| compound | system | theory | remark | thermochemical threshold at 0 K [eV] |
|---|---|---|---|---|
| fragmentation of the vapor-phase tetrahydrofuran complex AlCl3(C4H8O) on electron capture into Cl⁻ and AlCl2(C4H8O) | thf: tetrahydrofuran | B2GP-PLYP-D3(BJ)//ωB97X-D3(BJ) | not checked against measurements | 1.85 |